Relaxed structures from a DFT study of interstitial Mg at the perfect screw dislocation in BN (F-43m)

They can include metastable forms and reference structures, such as a clean host or a free molecule. Learned potentials proposed many of the starting structures, and made any amorphous part.

The defect in the perfect supercell (B288MgN288, charge +2), relaxed in r2SCAN:
577
Lattice="13.2641 -12.5055 0 13.2641 12.5055 0 0 0 10.2107" pbc="T T T"
N 13.269 -10.939 -0.001
B 14.739 -10.424 0
N 14.739 -8.858 0.001
N 10.321 -8.848 0.001
B 11.792 -8.33 0
B 16.202 -8.348 0.001
N 7.37 -6.769 -0.001
N 11.792 -6.77 0
N 16.204 -6.776 0.004
B 17.65 -6.265 0.006
B 8.844 -6.249 0
B 13.259 -6.25 0.001
N 8.844 -4.689 -0.001
N 13.261 -4.687 0.001
N 17.627 -4.686 0.023
B 10.315 -4.169 0
B 14.722 -4.162 0.004
B 18.999 -4.107 0.006
N 10.316 -2.608 0
N 14.732 -2.602 0.002
N 19.139 -2.591 0.005
B 11.787 -2.087 0
B 16.196 -2.072 0.004
B 20.628 -1.987 0.007
N 7.37 -0.528 -0.001
N 11.789 -0.525 -0.001
N 16.206 -0.516 0.002
N 20.61 -0.451 0.039
B 13.261 -0.001 -0.001
B 17.677 0.014 0.004
B 22.11 0.044 0.007
N 4.422 1.556 0
N 17.682 1.57 0.002
N 22.109 1.588 0.004
B 5.892 2.055 0
B 19.155 2.104 0.004
B 23.587 2.102 0
N 5.896 3.638 0.001
N 19.158 3.658 0.001
B 7.367 4.067 -0.001
B 20.633 4.179 0
N 7.357 5.765 0.012
B 8.972 6.158 0.036
N 8.82 7.715 0.142
B 12.531 -10.417 1.276
N 12.53 -8.855 1.276
N 16.947 -8.864 1.277
B 9.581 -8.329 1.277
B 13.998 -8.337 1.278
N 9.581 -6.77 1.276
N 13.999 -6.772 1.279
N 18.404 -6.786 1.289
B 15.459 -6.252 1.284
B 6.634 -6.249 1.275
B 11.052 -6.25 1.277
N 6.634 -4.689 1.275
N 11.053 -4.689 1.277
N 15.459 -4.686 1.287
N 19.904 -4.713 1.252
B 8.107 -4.17 1.276
B 12.521 -4.167 1.278
B 16.903 -4.154 1.297
N 3.688 -2.606 1.273
N 8.107 -2.609 1.276
N 12.525 -2.606 1.277
N 16.936 -2.598 1.285
N 21.375 -2.59 1.289
B 5.161 -2.09 1.275
B 9.579 -2.091 1.276
B 13.992 -2.081 1.279
B 18.399 -2.06 1.289
B 22.859 -2.06 1.283
N 0.742 -0.519 1.274
N 5.16 -0.526 1.275
N 9.58 -0.527 1.276
N 13.998 -0.52 1.277
N 18.413 -0.51 1.285
N 22.846 -0.509 1.276
B 2.215 -0.003 1.275
B 6.632 -0.016 1.276
B 11.054 -0.01 1.275
B 15.468 0.006 1.278
B 19.884 0.043 1.293
B 24.326 0.012 1.276
N 2.213 1.562 1.276
N 6.632 1.553 1.276
N 11.054 1.554 1.274
N 15.472 1.566 1.276
N 19.888 1.589 1.288
N 24.321 1.57 1.276
B 3.682 2.072 1.278
B 8.107 2.053 1.278
B 12.53 2.077 1.274
B 16.946 2.092 1.277
B 21.369 2.104 1.281
N 8.104 3.638 1.274
N 12.53 3.643 1.272
N 16.948 3.651 1.275
N 21.37 3.658 1.278
B 5.145 4.138 1.286
B 9.6 4.126 1.284
B 14.008 4.167 1.272
B 18.422 4.177 1.276
N 9.605 5.686 1.298
N 14.007 5.732 1.27
N 18.424 5.736 1.275
B 11.089 6.241 1.277
B 15.484 6.254 1.272
N 11.058 7.817 1.265
N 15.48 7.817 1.27
B 12.552 8.344 1.27
B 16.956 8.337 1.273
N 12.532 9.904 1.27
B 14.012 10.425 1.272
B 21.447 -4.105 1.397
B 6.569 6.168 1.375
N 14.739 3.648 2.549
B 11.802 4.156 2.548
N 11.802 5.728 2.546
N 16.215 5.734 2.548
B 13.282 6.252 2.547
B 17.69 6.257 2.55
N 13.274 7.817 2.543
N 17.69 7.818 2.549
B 14.752 8.339 2.546
N 14.744 9.902 2.548
N 13.268 -10.94 2.552
B 14.739 -10.423 2.553
N 10.318 -8.854 2.553
N 14.739 -8.857 2.553
B 11.79 -8.334 2.553
B 16.205 -8.342 2.557
N 7.37 -6.769 2.552
N 11.79 -6.772 2.553
N 16.206 -6.772 2.558
B 13.258 -6.251 2.555
B 17.661 -6.256 2.575
B 8.843 -6.25 2.553
N 8.844 -4.689 2.552
N 13.259 -4.688 2.556
N 17.68 -4.685 2.559
B 5.899 -4.169 2.55
B 10.315 -4.17 2.553
B 14.721 -4.163 2.56
B 19.11 -4.133 2.625
N 5.897 -2.607 2.551
N 10.316 -2.608 2.553
N 14.731 -2.602 2.557
N 19.154 -2.604 2.557
N 23.588 -2.599 2.551
B 2.954 -2.085 2.55
B 7.37 -2.092 2.552
B 11.787 -2.087 2.553
B 16.196 -2.072 2.561
B 20.631 -2.059 2.572
N 2.951 -0.522 2.551
N 7.37 -0.528 2.552
N 11.789 -0.526 2.552
N 16.205 -0.515 2.557
N 20.628 -0.509 2.561
N 25.059 -0.517 2.551
B 0.007 0.004 2.551
B 4.423 -0.008 2.552
B 8.843 -0.014 2.552
B 13.261 -0.002 2.552
B 17.675 0.013 2.559
B 22.108 0.015 2.557
N 4.422 1.558 2.553
N 8.843 1.554 2.551
N 13.263 1.561 2.55
N 17.681 1.57 2.555
N 22.107 1.571 2.554
B 5.893 2.066 2.556
B 10.322 2.063 2.553
B 14.737 2.086 2.551
B 19.154 2.103 2.558
B 23.583 2.092 2.553
N 5.893 3.638 2.555
N 10.322 3.627 2.552
N 19.157 3.658 2.555
B 7.365 4.136 2.564
B 16.214 4.172 2.55
B 20.633 4.178 2.554
N 7.365 5.718 2.568
B 8.857 6.236 2.566
N 8.854 7.818 2.585
B 10.347 8.35 2.558
B 11.804 10.431 2.551
B 12.53 -10.418 3.829
N 12.529 -8.856 3.829
N 16.948 -8.859 3.83
B 9.58 -8.332 3.829
B 13.998 -8.336 3.83
N 9.58 -6.771 3.829
N 13.999 -6.772 3.831
N 18.416 -6.774 3.834
B 11.051 -6.251 3.829
B 15.463 -6.251 3.835
B 19.883 -6.258 3.849
B 6.633 -6.248 3.828
N 6.634 -4.688 3.827
N 11.052 -4.689 3.83
N 15.47 -4.686 3.834
N 19.89 -4.686 3.829
B 8.107 -4.17 3.828
B 12.52 -4.167 3.831
B 16.929 -4.157 3.845
B 21.378 -4.157 3.836
N 3.689 -2.605 3.826
N 8.107 -2.608 3.828
N 12.524 -2.606 3.83
N 16.942 -2.599 3.836
N 21.369 -2.597 3.835
B 5.162 -2.089 3.827
B 9.579 -2.09 3.829
B 13.992 -2.08 3.832
B 18.409 -2.066 3.844
B 22.851 -2.071 3.833
N 0.742 -0.519 3.827
N 5.16 -0.524 3.828
N 9.579 -0.527 3.828
N 13.997 -0.52 3.83
N 18.418 -0.515 3.833
N 22.846 -0.515 3.829
B 2.215 -0.002 3.828
B 6.632 -0.011 3.829
B 11.054 -0.01 3.828
B 15.467 0.007 3.831
B 19.893 0.015 3.835
B 24.323 0.008 3.829
N 2.213 1.563 3.828
N 6.632 1.556 3.829
N 11.055 1.55 3.826
N 15.471 1.567 3.829
N 19.893 1.573 3.831
N 24.32 1.567 3.828
B 3.683 2.077 3.83
B 8.106 2.066 3.83
B 12.53 2.076 3.826
B 16.944 2.092 3.829
B 21.369 2.095 3.83
N 8.106 3.637 3.827
N 12.531 3.641 3.822
N 16.947 3.652 3.828
N 21.37 3.654 3.829
B 9.588 4.146 3.825
B 5.15 4.158 3.835
B 14.008 4.167 3.824
B 18.421 4.179 3.828
N 9.585 5.718 3.817
N 14.009 5.731 3.821
N 18.423 5.738 3.827
B 11.071 6.247 3.819
B 15.485 6.255 3.824
N 11.072 7.815 3.812
N 15.484 7.817 3.822
B 12.55 8.341 3.819
B 16.957 8.338 3.825
N 12.535 9.903 3.823
B 14.011 10.425 3.826
N 8.851 7.811 5.048
N 13.267 -10.94 5.104
B 14.739 -10.422 5.104
N 10.318 -8.853 5.104
N 14.739 -8.857 5.105
B 11.79 -8.334 5.105
B 16.206 -8.34 5.106
N 7.37 -6.769 5.104
N 11.79 -6.771 5.105
N 16.207 -6.772 5.107
B 13.258 -6.251 5.106
B 17.671 -6.253 5.109
B 8.843 -6.25 5.104
N 8.843 -4.689 5.104
N 13.262 -4.688 5.107
N 17.681 -4.685 5.112
B 5.898 -4.169 5.103
B 10.314 -4.169 5.105
B 14.726 -4.163 5.108
B 19.147 -4.155 5.114
N 5.897 -2.607 5.104
N 10.316 -2.607 5.105
N 14.733 -2.602 5.108
N 19.157 -2.599 5.113
N 23.587 -2.602 5.099
B 2.954 -2.085 5.103
B 7.37 -2.091 5.104
B 11.786 -2.086 5.106
B 16.2 -2.073 5.109
B 20.634 -2.069 5.117
N 2.951 -0.521 5.103
N 7.369 -0.527 5.104
N 11.789 -0.525 5.105
N 16.206 -0.516 5.107
N 20.631 -0.51 5.108
N 25.059 -0.517 5.103
B 0.006 0.003 5.103
B 4.423 -0.007 5.104
B 8.842 -0.012 5.104
B 13.26 -0.001 5.105
B 17.677 0.012 5.107
B 22.108 0.014 5.106
N 4.422 1.56 5.104
N 8.842 1.553 5.103
N 13.262 1.562 5.104
N 17.681 1.57 5.105
N 22.107 1.572 5.104
B 5.893 2.072 5.105
B 10.321 2.066 5.099
B 14.736 2.087 5.104
B 19.155 2.103 5.103
B 23.583 2.092 5.104
N 5.893 3.643 5.105
N 10.323 3.624 5.092
N 14.738 3.649 5.102
N 19.157 3.659 5.102
B 7.366 4.154 5.105
B 11.8 4.156 5.095
B 16.213 4.173 5.103
B 20.633 4.178 5.103
N 7.367 5.729 5.104
N 11.803 5.722 5.089
N 16.214 5.734 5.102
B 8.855 6.235 5.087
B 13.281 6.251 5.094
B 17.689 6.257 5.103
N 13.287 7.816 5.089
N 17.689 7.818 5.103
B 10.343 8.341 5.08
B 14.755 8.339 5.096
N 14.745 9.902 5.101
B 11.801 10.428 5.101
B 21.42 -4.197 6.316
N 9.601 5.668 6.342
N 11.114 7.811 6.335
B 12.53 -10.417 6.38
N 12.53 -8.854 6.381
N 16.947 -8.86 6.381
B 9.581 -8.328 6.38
B 13.998 -8.336 6.381
N 9.581 -6.769 6.381
N 13.999 -6.771 6.382
N 18.415 -6.776 6.38
B 15.462 -6.251 6.38
B 6.633 -6.249 6.38
B 11.052 -6.25 6.381
N 6.634 -4.689 6.38
N 11.053 -4.688 6.381
N 15.47 -4.686 6.384
N 19.904 -4.692 6.39
B 8.107 -4.17 6.38
B 12.521 -4.167 6.382
B 16.93 -4.157 6.378
N 3.688 -2.606 6.379
N 8.107 -2.608 6.381
N 12.525 -2.605 6.382
N 16.945 -2.599 6.386
N 21.379 -2.601 6.393
B 5.161 -2.089 6.38
B 9.579 -2.09 6.381
B 13.993 -2.08 6.383
B 18.413 -2.065 6.381
B 22.85 -2.071 6.378
N 0.742 -0.519 6.379
N 5.16 -0.525 6.38
N 9.579 -0.526 6.381
N 13.997 -0.519 6.382
N 18.417 -0.51 6.383
N 22.846 -0.509 6.38
B 2.215 -0.002 6.379
B 6.632 -0.012 6.38
B 11.053 -0.008 6.381
B 15.468 0.007 6.382
B 19.888 0.042 6.372
B 24.323 0.01 6.38
N 2.213 1.563 6.38
N 6.631 1.554 6.38
N 11.053 1.556 6.38
N 15.472 1.567 6.381
N 19.889 1.589 6.373
N 24.321 1.57 6.38
B 3.683 2.076 6.38
B 8.104 2.067 6.378
B 12.528 2.079 6.379
B 16.945 2.092 6.38
B 21.369 2.105 6.377
N 8.104 3.634 6.378
N 12.528 3.644 6.377
N 16.947 3.652 6.38
N 21.371 3.659 6.379
B 9.593 4.134 6.36
B 5.15 4.156 6.378
B 14.005 4.168 6.378
B 18.422 4.178 6.379
N 14.005 5.732 6.375
N 18.423 5.737 6.379
B 6.622 6.245 6.37
B 11.078 6.237 6.356
B 15.482 6.255 6.377
N 15.481 7.817 6.377
B 12.561 8.338 6.357
B 16.955 8.338 6.379
N 12.534 9.903 6.375
B 14.009 10.425 6.377
N 9.001 7.677 7.392
B 17.656 -6.262 7.642
B 19.122 -4.14 7.61
N 20.615 -0.447 7.632
B 7.363 4.141 7.646
N 7.358 5.717 7.647
N 11.796 5.728 7.649
B 8.884 6.216 7.591
B 10.363 8.307 7.578
N 13.269 -10.939 7.656
B 14.738 -10.423 7.656
N 14.739 -8.857 7.657
N 10.321 -8.847 7.657
B 11.792 -8.33 7.657
B 16.203 -8.345 7.655
N 7.37 -6.768 7.657
N 11.792 -6.769 7.658
N 16.203 -6.773 7.656
B 8.844 -6.249 7.657
B 13.259 -6.249 7.657
N 8.844 -4.689 7.657
N 13.261 -4.687 7.658
N 17.681 -4.686 7.661
B 5.898 -4.17 7.656
B 10.315 -4.169 7.657
B 14.724 -4.162 7.657
N 5.897 -2.608 7.656
N 10.316 -2.607 7.658
N 14.733 -2.602 7.659
N 19.164 -2.596 7.672
N 23.571 -2.602 7.651
B 2.953 -2.086 7.655
B 7.37 -2.091 7.657
B 11.787 -2.086 7.658
B 16.198 -2.072 7.657
B 20.634 -1.975 7.665
N 2.95 -0.523 7.656
N 7.369 -0.527 7.657
N 11.789 -0.524 7.657
N 16.207 -0.515 7.659
N 25.06 -0.514 7.655
B 0.006 0.003 7.654
B 4.422 -0.009 7.656
B 8.843 -0.013 7.657
B 13.261 0 7.657
B 17.678 0.015 7.657
B 22.113 0.045 7.65
N 4.421 1.556 7.657
N 8.842 1.555 7.657
N 13.263 1.562 7.657
N 17.683 1.571 7.657
N 22.11 1.59 7.654
B 5.891 2.065 7.654
B 10.32 2.069 7.655
B 14.737 2.087 7.656
B 19.155 2.104 7.655
B 23.587 2.103 7.656
N 5.89 3.634 7.656
N 10.318 3.634 7.654
N 14.738 3.649 7.655
N 19.158 3.659 7.656
B 11.797 4.16 7.652
B 16.214 4.172 7.655
B 20.633 4.179 7.656
N 16.214 5.734 7.655
B 13.277 6.253 7.65
B 17.689 6.256 7.655
N 13.272 7.817 7.65
N 17.689 7.817 7.655
B 14.749 8.339 7.653
N 14.742 9.901 7.654
B 11.795 10.428 7.652
Mg 21.486 -3.982 8.714
B 19.791 -6.349 8.847
B 12.535 -10.409 8.933
N 16.94 -8.873 8.935
N 12.533 -8.85 8.934
B 9.582 -8.327 8.934
B 14 -8.335 8.934
N 9.582 -6.769 8.934
N 14.001 -6.771 8.935
N 18.38 -6.818 8.93
B 15.461 -6.251 8.933
B 6.634 -6.249 8.933
B 11.053 -6.249 8.934
N 6.634 -4.689 8.933
N 11.054 -4.688 8.934
N 15.465 -4.686 8.934
B 8.107 -4.17 8.933
B 12.522 -4.167 8.934
B 16.911 -4.154 8.93
N 3.688 -2.606 8.932
N 8.107 -2.608 8.933
N 12.525 -2.605 8.935
N 16.938 -2.598 8.936
B 5.161 -2.09 8.932
B 9.579 -2.091 8.934
B 13.993 -2.08 8.935
B 18.403 -2.059 8.933
B 22.843 -1.979 8.933
N 0.74 -0.52 8.932
N 5.16 -0.526 8.933
N 9.579 -0.527 8.933
N 13.998 -0.52 8.934
N 18.417 -0.508 8.936
N 22.878 -0.449 8.934
B 2.213 -0.004 8.932
B 6.632 -0.015 8.932
B 11.053 -0.009 8.933
B 15.469 0.007 8.934
B 19.887 0.045 8.938
B 24.336 0.037 8.931
N 2.211 1.559 8.933
N 6.632 1.553 8.934
N 11.054 1.555 8.933
N 15.473 1.566 8.934
N 19.891 1.589 8.936
N 24.332 1.587 8.933
B 3.678 2.069 8.932
B 8.107 2.056 8.931
B 12.529 2.078 8.932
B 16.946 2.092 8.934
B 21.371 2.107 8.934
N 8.103 3.642 8.936
N 12.528 3.644 8.93
N 16.948 3.652 8.933
N 21.371 3.66 8.934
B 5.134 4.128 8.926
B 9.594 4.14 8.929
B 14.006 4.168 8.93
B 18.422 4.178 8.933
N 9.595 5.715 8.932
N 14.005 5.732 8.929
N 18.423 5.736 8.932
B 11.079 6.244 8.924
B 15.482 6.254 8.93
N 11.048 7.811 8.921
N 15.48 7.817 8.93
B 12.546 8.343 8.923
B 16.955 8.337 8.931
N 12.528 9.902 8.929
B 14.01 10.424 8.929
N 19.766 -4.789 9.028
N 21.356 -2.254 8.959
B 20.642 -5.195 10.189
B 5.899 -4.17 10.209
N 5.897 -2.608 10.209
N 23.57 -2.598 10.205
B 2.954 -2.086 10.208
B 7.37 -2.092 10.21
N 2.95 -0.523 10.209
N 25.06 -0.513 10.209
B 0.008 0.004 10.209
B 4.423 -0.011 10.209
B 8.844 -0.015 10.21
N 8.842 1.553 10.209
N 13.263 1.562 10.209
B 10.322 2.065 10.208
B 14.738 2.086 10.209
N 10.321 3.632 10.209
N 14.738 3.648 10.207
B 11.802 4.157 10.206
B 16.214 4.172 10.208
N 11.799 5.728 10.205
N 16.214 5.734 10.207
B 13.28 6.252 10.204
B 17.69 6.256 10.208
N 13.269 7.818 10.203
N 17.689 7.817 10.208
B 14.75 8.339 10.205
B 10.39 8.366 10.201
N 14.742 9.901 10.206
B 11.806 10.435 10.204
